First-principles data

compound  system  functional  remark  defect charge q for the Fermi level at that of the electrode [e]  defect-induced gain in Bader electrons of the electrode  closest Hf-Hf approach across the vacancy [Å]
O vacancy in a stack of monoclinic HfO₂(010) sandwiched between TiN(001) electrodes  in m-HfO₂, 7.2 Å from the outermost atomic plane of the electrode at interface 2, coordinated by 3 Hf, 9.4×10¹³ cm⁻²  r²SCAN  one site in one model  0.00  0.00  3.28